Calculations on the gas-phase dissociative electron attachment e⁻ + YCl2 → YCl⁻ + Cl with r2SCAN-D4//ωB97X-D3(BJ) (remark: not checked against measurements) yield a thermochemical reaction threshold ΔE(0 K) of 4.36 eV. With PBE0-D3(BJ)//ωB97X-D3(BJ), we obtain for the loss of H⁻ from InH3 on gas-phase electron attachment to leave neutral InH2 (remark: not checked against measurements) a thermochemical reaction threshold ΔE(0 K) of 2.33 eV. With r2SCAN-D4//ωB97X-D3(BJ), we obtain for the gas-phase dissociative ionization e⁻ + SiCl2(SMe2) → SiCl2 + Me2S⁺ + 2 e⁻ (remark: not checked against measurements) a thermochemical reaction threshold ΔE(0 K) of 9.22 eV. Calculations on the gas-phase dissociative electron attachment e⁻ + Hdmpd → (CH3)2CCHC(CH2)2 + H⁻ (parent molecule: 2,4-dimethyl-1,3-pentadiene) with CCSD(T)//ωB97X-D3(BJ) (remark: not checked against measurements) yield a thermochemical reaction threshold ΔE(0 K) of 3.06 eV. Calculations on the gas-phase ion-pair formation e⁻ + TaO2Cl → TaOCl⁺ + O⁻ + e⁻ with B2GP-PLYP-D3(BJ)//ωB97X-D3(BJ) (remark: not checked against measurements) yield a thermochemical reaction threshold ΔE(0 K) of 13.54 eV. Calculations on the gas-phase dissociative ionization e⁻ + AlMe(dmae) → Al(dmae)⁺ + CH3 + 2 e⁻ (dmae: 2-dimethylaminoethoxo) with ωB97M-V//ωB97X-D3(BJ) (remark: not checked against measurements) yield a thermochemical reaction threshold ΔE(0 K) of 8.55 eV. With r2SCAN-D4//ωB97X-D3(BJ), we obtain for the gas-phase dissociative electron attachment e⁻ + Ge(O)Me2 → Ge(O)Me + CH3⁻ (remark: not checked against measurements) a thermochemical reaction threshold ΔE(0 K) of 2.71 eV. With CCSD(T)//ωB97X-D3(BJ), we obtain for the gas-phase ion-pair formation e⁻ + AlH3(SMe2) → AlH3⁻ + Me2S⁺ + e⁻ (remark: not checked against measurements) a thermochemical reaction threshold ΔE(0 K) of 9.16 eV.